Calculated properties

With r²SCAN on r²SCAN+rVV10 geometries, we obtain for intact adsorbed BMe3 on OH-terminated m-HfO2(-111) (terminal OH: 2.3 nm⁻², bridging OH: 2.3 nm⁻²) (coverage 0.76 per nm²) an adsorbate-induced vacuum level shift relative to the adsorbate-free surface of 0.44 eV. Calculations on the adsorbed product of the step N-H* + ZrCp(NMe2)3 → N-Zr(C5H5)(NMe2)2* + HNMe2 on (10-10) surface of AlN with one NH2 group bound to each outermost aluminum atom and one hydrogen atom to each outermost nitrogen atom (coverage 1.08 per nm²) with r²SCAN on r²SCAN+rVV10 geometries (remark: the product may have lower forms) yield an adsorbate-induced vacuum level shift relative to the adsorbate-free surface of 0.51 eV. Calculations on intact adsorbed (3-aminopropyl)triethoxysilane on trimethylsilylated α-cristobalite SiO2(101) (2.4 OSiMe3/nm², 2.4 OH/nm²) (coverage 0.61 per nm²) with r²SCAN on r²SCAN+rVV10 geometries (remark: one of several forms of this termination) yield an adsorbate-induced vacuum level shift relative to the adsorbate-free surface of -0.22 eV. Calculations on the adsorbed product of the step O-H* + Hf(NEtMe)4 → O-Hf(NEtMe)3* + HNEtMe on chlorinated α-Al2O3(0001), with 5.1 terminal Cl and 5.1 bridging OH per nm² (coverage 0.73 per nm²) with r²SCAN on r²SCAN+rVV10 geometries (remark: the product may have lower forms) yield an adsorbate-induced vacuum level shift relative to the adsorbate-free surface of -1.83 eV.